First-principles data

Compound & Symmetry & Theory & Metalens zone efficiency at 532 nm [%] \\
\hline
trigonal BaSb$_2$O$_6$ & P-31m & Meep, on r2SCAN with the gap of HSE06 & 17 \\
triclinic Tl$_2$Te$_3$O$_7$ & P-1 & Meep, on r2SCAN with the gap of HSE06 & 43.3 \\